Task: estimate the AMSET (on r2SCAN's bands) result for HgZn4Se5 (space group P21).
Answer: electron drift mobility in the PV cell 397.9 cm²/(V s) and hole mobility (μ_h) of the cell's absorber 24.9 cm²/(V s)

Q: What does AMSET (on r2SCAN's bands) give for CuMg2InTe4 (space group I-42m) (light: 638, lifetime: 1, gap: HSE06, bands: semilocal)?
A: The electron drift mobility in the PV cell is 412.7 cm²/(V s) and the hole mobility (μ_h) of the cell's absorber is 49.7 cm²/(V s).

Task: estimate the AMSET (on r2SCAN's bands) result for orthorhombic Cd2BeO3 (space group No. 36).
Answer: electron drift mobility in the PV cell 148.6 cm²/(V s) and hole mobility (μ_h) of the cell's absorber 8.0 cm²/(V s)

Q: What does AMSET (on r2SCAN's bands) give for chalcopyrite CdSiAs2 (space group No. 122) (light: lamp, lifetime: 1, gap: HSE06, bands: semilocal)?
A: The electron drift mobility in the PV cell is 2408.6 cm²/(V s) and the hole mobility (μ_h) of the cell's absorber is 357.7 cm²/(V s).

Q: What does AMSET (on r2SCAN's bands) give for Ag2MgSiTe4 (space group I-4) (light: sun, lifetime: 1, gap: HSE06, bands: semilocal)?
A: The electron drift mobility in the PV cell is 221.7 cm²/(V s) and the hole mobility (μ_h) of the cell's absorber is 72.5 cm²/(V s).

Q: What does AMSET (on r2SCAN's bands) give for orthorhombic Zn2SeS (space group No. 29) (light: 405, lifetime: 1, gap: HSE06, bands: semilocal, shift: -0.2) (remark: with an input set by hand)?
A: The electron drift mobility in the PV cell is 343.5 cm²/(V s) and the hole mobility (μ_h) of the cell's absorber is 27.0 cm²/(V s).